Calculated properties

Crystal  Theory  Remark  Energy of reaction with all species adsorbed separately [eV]
CH3C(O)2CHC(C)O(a) → CH3C(O)O(a) + CHC(C)O(a) on the iridium (100) surface  optB88-vdW//rev-vdW-DF2  not checked against measurements  -0.78